Simulation summary

We ran PET-OMAD-S (machine-learned potential) on Ga₂Al₃P₂Sb₃ in R3m (pressurized to 6 GPa) (remark: without LO-TO splitting) and found that its highest Γ-point phonon frequency is 418 1/cm.
We ran MACE-MPA-0 (machine-learned potential) on LaZrCo₂Pb₂ in P3̄m1 (remark: without LO-TO splitting) and found that its highest Γ-point phonon frequency is 175 1/cm.